DFT results

Compound & Symmetry & Case & Method & Remark & Result \\
\hline
Eu2Rh4AsP3 & Amm2, #38 & - & HSEsol & - & net magnetization 1.5 μB/atom \\
BaHgSn & P-6m2, No. 187 & - & RPA@r2SCAN & doubtful: it includes the strain energy of another functional's geometry & formation enthalpy -0.6 eV atom⁻¹ \\
NbRu$_{2}$Ta$_{2}$W & Cmmm, No. 65 & - & MACE-MPA-0 (machine-learned potential) & - & incompressibility 248 GPa \\
gamma-AlTi & - & under uniaxial strain of -2% in the [001] direction & BEEF-vdW & without LO-TO splitting & highest-frequency Γ mode without LO–TO splitting 321 cm^-1 \\